Calculated properties

rev-vdW-DF2 gives an ordered monolayer of the carboxylic acid C7H5F9O2 (R-COOH → RCOO* + H*, R = 1H,1H,2H,2H-perfluorohexyl, H* on a surface anion) on clean AlN(10-10) surface (molecular coverage 2.16 nm⁻², 1 per periodic cell) (remark: this kind of calculation missed its lab check; such changes were mostly too negative) a ΔΦ (vacuum level shift, no band bending) of -0.22 eV.
HISS predicts that the S–vacancy pair (V_Ge–S_Ge) in diamond-cubic Ge (M_tot = 0 μ_B at q = 0, M_tot = 1 μ_B at q = -1) (remark: the spin is unsure; such barriers missed their lab check, and real ones can be far lower) has an activation barrier for capture of an electron at charge 0, Marcus model of 0.65 eV and an activation barrier for capture of a hole at charge -1, Marcus model of 0.19 eV.
r²SCAN-D4//ωB97X-D3(BJ) predicts that the gas-phase oxidative addition of HF to Rh(Me-amd)(CO)2 to give RhH(Me-amd)F(CO)2 (Me-amd: N,N'-dimethylacetamidinate) (remark: the same calculation in ωB97M-V missed its lab check on transition metals' reaction enthalpies; a species has a lower, rearranged form) has a molar reaction enthalpy ΔrH at T = 298 K of 28.8 kJ/mol.
DFT (r2SCAN) predicts that an In atom (bonded to 6 O; 3.79 Å from the defect) at an O vacancy holding one H (charge +1; as H on metal; the missing O was bonded to 2 Ga; nearest metals Ga at 1.8 Å, Ga at 2.4 Å, Zn at 2.7 Å, Ga at 2.9 Å and Zn at 3.0 Å) in amorphous oxide with a metal composition of In:Ga:Zn = 1:4:1 (remark: not checked against measurements; a learned potential made the glass; without the cell's charged background, about 0.2 eV higher per unit of positive charge; with the core hole its sign may differ) has an initial-state In 1s binding energy relative to the average for indium in the defect-free film of -0.30 eV and an initial-state chemical shift of the In 1s XPS binding energy from the same atom's defect-free value of 0.01 eV.
rev-vdW-DF2 gives a vacancy of Sn beside an adatom of H in free-standing monolayer 1T-SnS2 (remark: a lower bound, as the guest's own compounds aren't counted; not checked against measurements) a neutral dopant formation energy in Sn-rich conditions with H2(g) as the H reference of 3.19 eV and a neutral dopant formation energy in S-rich conditions with H2(g) as the H reference of 2.08 eV.
r²SCAN+rVV10 predicts that a single Fe atom adsorbed at an A-type, square-microfaceted step of Zn(0001) (remark: this method missed its lab check on metal adatoms; probably depends on the cell's size; one such structure, met by chance) has an adsorption energy from the free atom, once it has entered or rearranged the surface of -4.027 eV.
ωB97X-D3(BJ) gives gaseous Hf(CH3O)2I2 a total dipole moment of 4.18 D.
rev-vdW-DF2//r²SCAN+rVV10 predicts that the reaction HfBr2* + 2 F* → Hf vacancy + HfF2Br2(g) at a top Hf atom (originally bonded to 6 F; already out on the surface, 6.3 Å from its lattice site) on fluorinated m-HfO2(-111) with 18.3 F/nm² (restructured surface, 1.31 nm² supercell) (remark: not checked against measurements; the surface has many rebuilt forms, and lower ones may exist; the surface is metastable, as it has a lower form) has an energy cost of releasing the etch product from the surface into the gas phase of 2.16 eV.
optB88-vdW//rev-vdW-DF2 predicts that the reaction NiCp(NO)* → Ni(NO)* + (Cp)* on Ni/Si-terminated NiSi(111) precovered with 2.6 N(CH3)2 per nm² (periodic surface cell of 1.16 square nanometres) (remark: the same calculation in rev-vdW-DF2 missed its lab check on clean surfaces' barriers; the layer rearranges into a higher form than its reference, and a lower one may exist; the path may rise further; only an estimate, as no saddle converged) has a saddle-point energy with respect to the gaseous reactant of -0.71 eV.
HSE06 on r²SCAN geometries gives a Zn atom (bonded to 4 O; 2.75 Å from the defect) at an O vacancy (charge +2; the missing O was bonded to 2 In and 2 Zn; nearest metals In at 2.1 Å, Zn at 2.4 Å, In at 2.5 Å, Zn at 2.7 Å and Zn at 2.9 Å) in amorphous In-Ga-Zn oxide (In:Ga:Zn = 5:1:3) (remark: such values missed their lab check; a learned potential made the glass; includes a lasting rearrangement of the glass) a ⁶⁷Zn quadrupolar coupling constant C_Q of 29.6 MHz.
DFT (r2SCAN) predicts that an O atom (bonded to 3 In; to 4 In without the defect; 2.89 Å from the defect) at an O vacancy holding two H (charge 0; as two H on metals; the missing O was bonded to 2 In and 1 Zn; nearest metals Zn at 1.9 Å, In at 2.2 Å, In at 2.4 Å, Zn at 3.2 Å and In at 3.4 Å) in amorphous indium-zinc oxide (5:1 In:Zn) (remark: not checked against measurements; a learned potential made the glass; the structure isn't a minimum in HSE06; with the core hole its sign may differ) has an initial-state O 1s binding energy relative to the average for oxygen in the defect-free film of 0.28 eV and an initial-state chemical shift of the O 1s XPS binding energy from the same atom's defect-free value of 0.12 eV.
r²SCAN on r²SCAN+rVV10 geometries gives a surface Ir atom (bonded to 9 Ir, and to 2 C of the adsorbate; 0.2 Å above the adsorbate-free surface's top heavy atom; one of 2 alike) beside reacted MgCp2 (split into C5H5Mg (on Ir) and C5H5 (on Ir)) on clean (111) surface of iridium (adsorbed at an areal density of 0.98/nm²) (remark: other products may be lower) a Bader atomic charge q(Ir) in the electronic ground state of 0.05 e and an Ir Bader charge (core-hole state, incl. hole charge) of -0.11 e.
BEEF-vdW on rev-vdW-DF2 geometries predicts that an ordered monolayer of the carboxylic acid C12H24O3 (R-COOH → RCOO* + ½ H2, R = 11-hydroxyundecyl) on (110) face of bare tungsten (molecular coverage 4.04 nm⁻², 2 per periodic cell) (remark: this kind of calculation missed its lab check; such changes were mostly too negative; a carboxylate has bent over, and binds through its carbon too) has a Φ_coated − Φ_uncoated of -1.90 eV.
r²SCAN+rVV10 predicts that Hf on Al's site in Al2SbAs (P-4m2) (an ordered alloy) has a number of unpaired electrons in the +1 charge state of 0.0 and a number of unpaired electrons in the 0 charge state of 1.
r²SCAN+rVV10 + spin-orbit coupling gives O on B's site beside O on N's site in free-standing monolayer h-BN (remark: the same atoms are lower as another defect; the conduction band edge is a weakly bound state; such values missed their lab check) a (+/0) donor level below the conduction band of 5.62 eV and a (0/−) acceptor level below the conduction band of 1.10 eV.
DD-PBE0 on HSE06 geometries gives a Mg–Mg defect pair (Mg_Si–Mg_Si) in alpha-quartz SiO2 (charge -1, spin 1/2, about C1 symmetry, nucleus: Mg with 4 O at 1.83 to 2.25 Å, part of the defect, 2.25 Å from the atom with the most spin) (remark: the isotropic part lacks core polarization) an isotropic hyperfine constant a(²⁵Mg) of 1.56 MHz and a ²⁵Mg axial hyperfine parameter b (A∥ = a + 2b) of -0.28 MHz.